First-principles data

## Li4AgBr5 (#156)
r2SCAN+rVV10 results
d_NN(Li–Br): 2.51 Å
d_NN(Ag–Br): 2.65 Å

## RbTiI3 (#1)
r2SCAN+U+rVV10 results
magnitude of the Ti spin magnetic moment with spin-orbit coupling: 1.66 μ_B

## CaScNi2Ge2 (#164)
r²SCAN results
reflectance at a wavelength of 450 nm: 37 %
reflectance at a wavelength of 550 nm: 49 %
reflectance at a wavelength of 633 nm: 47 %
reflectance at a wavelength of 650 nm: 46 %

## TiVGa2 (#123)
r²SCAN results
real part of the dielectric constant at a wavelength of 633 nm: 4.6
optical dielectric constant (imaginary part, 633 nm): 18

## Hf4Co2Zn5 (#10)
r²SCAN results
d_NN(Zn–Zn): 2.49 Å
d_NN(Hf–Co): 2.51 Å
d_NN(Co–Zn): 2.55 Å

## Na3Cd2NpSe6 (#12), 237Np Mössbauer spectroscopy
r2SCAN+rVV10 results
chemical isomer shift of neptunium with respect to NpAl2: -13 mm/s

## AgPdPtO4 (Imma)
r²SCAN results
hole effective mass along c: 3.4 mₑ
effective mass of holes in the a direction: 4.1 mₑ
effective mass of holes in the b direction: 5.1 mₑ

## SrRhPt2Ga4 (R-3m)
r²SCAN results
electric field gradient V_zz at Sr: 1.24 ×10²¹ V/m²
strontium electric field gradient (EFG) asymmetry parameter: 0.00
absolute value of the nuclear quadrupole coupling constant of strontium: 9.12 MHz
highest nuclear quadrupole resonance frequency of strontium: 1.52 MHz
electric field gradient V_zz at Rh: -0.86 ×10²¹ V/m²
rhodium electric field gradient (EFG) asymmetry parameter: 0.00

## triplite-type Cd2(PO4)F
r2SCAN shifted to the HSE06 gap results
n_∞: 1.69
ion-clamped dielectric constant: 2.85
index of refraction at 589 nm: 1.70
Δn (long-wavelength limit): 0.019
birefringence (λ = 589 nm): 0.021
V_d: 58

## La3Au2Ge4 (C2/m)
r²SCAN results
ratio of absorption cross-section to particle volume for a small sphere suspended in water at wavelengths of 400 to 700 nm: 15 μm²/μm³
ratio of absorption cross-section to particle volume for a small sphere suspended in water at wavelengths of 700 to 1350 nm: 5.5 μm²/μm³

## Sc2Ni4Zn5 (#69)
r²SCAN results
Sc 3d PDOS at E_F (states/eV/Sc atom): 1.14
Ni 3d PDOS at E_F (states/eV/Ni atom): 0.43
Zn 3d PDOS at E_F (states/eV/Zn atom): 0.014

## gibbsite (aluminum hydroxide)
HSE results
calculated E_g: 7.2 eV